DFT results

We ran RPBE//rev-vdW-DF2 on Sc(MeCp)3 adsorbed on Al/Sc-terminated Al3Sc(111) precovered with 2.0 (MeCp) per nm² (periodic surface cell of 2.03 square nanometres) (remark: the same calculation in rev-vdW-DF2 missed its lab check on clean surfaces; the surface itself rearranges) and found that its energy of adsorption (negative = exothermic) is 1.08 eV and its ΔΔE_ads vs. clean surface (positive = weaker binding) is 1.22 eV.